MACE-MPA-0 (machine-learned potential) predicts that Li6O2ClBr (space group P4/mmm) (-1% biaxial strain in the (001) plane) has a strain energy of 0.868 meV/atom and an average of the two in-plane principal stresses (tension taken as positive) of -1.136 GPa.
HSE06@PBE gives K3TaO8 (space group I-42m) a computed VBM–CBM gap of 5.61 eV.
PBEsol predicts that ordered Ge0.5Si2.5N4 (space group Pm) (+2.25% biaxial strain in the (001) plane, other dimensions held) has a strain energy of 17.66 meV/atom and an average of the two in-plane principal stresses (tension taken as positive) of 11.37 GPa.
PBE gives Ag2Cu2Al (space group Immm) (-2.4% biaxial strain in the (100) plane) an average volume per atom of 14.7 Å³ per atom.
PBEsol gives WGePbO6 (space group P2) (at 2 GPa) a maximum first-shell bond length around oxygen of 1.827 Å and a relative volume change of -16.45 %.
PBE predicts that ε-FeSi (space group P213) (+1% biaxial strain in the (111) plane) has a unit cell dimension a of 4.470 Å, a mass density of 6.244 g/cm3, a mean nearest-neighbour distance of 2.286 Å, a minimum first-shell distance around Si of 2.269 Å, a maximum first-shell bond length around silicon of 2.790 Å and a strain perpendicular to the (111) plane of -0.533 %. When unstrained FeSi (FeSi type (B20), P213) is measured, a = 4.476 Å. When unstrained FeSi (P213) is measured, the density is 6.1 g/cm³.
PET-OMat-S (machine-learned potential) predicts that CdMgHg2STe3 (space group Pmm2) has an average volume per atom of 33.0 Å³ per atom.
PBE predicts that RbKRe4As4 (space group C2/m) has a density of states N(E) averaged over approximately EF ± 0.2 eV of 0.488 states/eV per atom.